With HISS, we obtain for the (110) surface of Fe2Ir5Ni2 (C2/m) (10.6 Å film) (remark: not the ground state) a calculated VBM–CBM gap of 0.0 eV.

Calculations on Pt replacing Si in CaIrO3-type magnesium metasilicate (sublattice concentration 1/6) with HSE06 hybrid DFT (remark: doubtful: two programs disagree under PBEsol) yield a ΔE_sub of 6.9 eV.